DFT results

Calculations on Fe (110) bonded to LiTaO3 (10−10) with r²SCAN+rVV10 yield a spacing of 1.59 Å.
Calculations on Pt (111) bonded to Ca-ended CaSnO3 (010) with r²SCAN+rVV10 yield a spacing of 2.39 Å.
With r²SCAN+rVV10, we obtain for Mo (110) bonded to MgGa2O4 (001) a spacing of 1.83 Å.
Calculations on Nb(110) on CaTiO3(100) (orthorhombic perovskite structure) with r²SCAN+rVV10 yield a spacing of 1.30 Å.
With r²SCAN+rVV10, we obtain for Cu (111) bonded to ThO2 (110) a spacing of 2.41 Å.
With r²SCAN+rVV10, we obtain for W(110) on HfSiO4(100) (zircon structure) a spacing of 1.94 Å.
With r²SCAN+rVV10, we obtain for V (110) bonded to Ta2O5 (110) a spacing of 1.09 Å.
With r²SCAN+rVV10, we obtain for Ir (111) bonded to NaTaO3 (120) a spacing of 1.97 Å.
Calculations on Bi(0001) on K-ended KMgF3(001) (cubic perovskite structure) with r²SCAN+rVV10 yield a spacing of 3.79 Å.
Calculations on Ir (001) bonded to Nb2O5 (100) with r²SCAN+rVV10 yield a spacing of 1.59 Å.
With r²SCAN+rVV10, we obtain for Au (111) bonded to YAlO3 (001) a spacing of 2.24 Å.
With r²SCAN+rVV10, we obtain for CuAu(101) on TeO2(101) (paratellurite structure) a spacing of 2.14 Å.
Calculations on Pt (001) bonded to LiF (110) with r²SCAN+rVV10 yield a spacing of 2.45 Å.
Calculations on Cd(0001) on Ti-ended PbTiO3(100) (tetragonal perovskite structure) with r²SCAN+rVV10 yield a spacing of 2.68 Å.
With r²SCAN+rVV10, we obtain for Ni (111) bonded to SrMoO4 (112) a spacing of 1.33 Å.
With r²SCAN+rVV10, we obtain for Zr (0001) bonded to CaF2 (111) a spacing of 2.45 Å.
Calculations on Re(0001) on Al2O3(01−12) (corundum structure) with r²SCAN+rVV10 yield a spacing of 2.18 Å.
Calculations on CuZn(110) on Al2O3(01−12) (corundum structure) with r²SCAN+rVV10 yield a spacing of 2.16 Å.
Calculations on La (001) bonded to CaF2 (110) with r²SCAN+rVV10 yield a spacing of 2.72 Å.
With r²SCAN+rVV10, we obtain for Nb (110) bonded to YTaO4 (010) a spacing of 1.59 Å.
Calculations on Ir (001) bonded to YAlO3 (001) with r²SCAN+rVV10 yield a spacing of 1.71 Å.
Calculations on V (110) bonded to tetragonal zirconia-structured ZrO2 (101) with r²SCAN+rVV10 yield a spacing of 1.30 Å.
Calculations on Fe(110) on ZnGa2O4(001) (spinel structure) with r²SCAN+rVV10 yield a spacing of 1.61 Å.
With r²SCAN+rVV10, we obtain for W (110) bonded to Ta2O5 (111) a spacing of 1.43 Å.
Calculations on V(110) on MgF2(110) (rutile structure) with r²SCAN+rVV10 yield a spacing of 1.89 Å.
Calculations on Sc (0001) bonded to CaF2 (110) with r²SCAN+rVV10 yield a spacing of 2.37 Å.
With r²SCAN+rVV10, we obtain for Ir (001) bonded to LaScO3 (001) a spacing of 1.99 Å.
With r²SCAN+rVV10, we obtain for In (101) bonded to ThO2 (111) a spacing of 2.68 Å.
Calculations on CuPd (110) bonded to polar orthorhombic hafnia-structured HfO2 (210) with r²SCAN+rVV10 yield a spacing of 1.77 Å.
Calculations on Fe(110) on YVO4(100) (zircon structure) with r²SCAN+rVV10 yield a spacing of 1.36 Å.
Calculations on Zr(0001) on LiYF4(112) (scheelite structure) with r²SCAN+rVV10 yield a spacing of 1.81 Å.
With r²SCAN+rVV10, we obtain for Ni (001) bonded to InTaO4 (010) a spacing of 1.97 Å.